Calculated properties

When the (110) surface of MnFe2Co3 in P4/mmm is calculated with r2SCAN, the specific surface energy is 2.7 J m-2.
We ran PBEsol on the CoGa$_{4}$Al (100) surface in I4/mcm, No. 140 (no spin) and found that its specific surface energy is 1.1 J m-2.
We ran r²SCAN+rVV10 on the BaPtAs$_{2}$ (001) surface in Cmcm, No. 63 and found that its specific surface energy is 0.8 J m-2.
We ran r²SCAN+U on the PbNiF$_{6}$ (01$\bar{1}$2) surface in R$\bar{3}$, No. 148 and found that its specific surface energy is 0.5 J m-2.
We ran r2SCAN on the Zr$_{2}$NiAl$_{3}$ (20$\bar{2}$5) surface in R$\bar{3}$m, No. 166 and found that its specific surface energy is 2.1 J m-2.
When the BaSn$_{3}$S$_{4}$ (12$\bar{3}$8) surface in R$\bar{3}$m, No. 166 is calculated with r²SCAN+rVV10, the specific surface energy is 0.3 J m-2.
We ran r2SCAN on the V$_{3}$Ru$_{4}$Si (01$\bar{1}$2) surface in R$\bar{3}$m, No. 166 and found that its specific surface energy is 2.7 J m-2.
We ran r2SCAN on the CoRu$_{3}$ (0001) surface in P$\bar{6}$m2, No. 187 and found that its specific surface energy is 2.4 J m-2.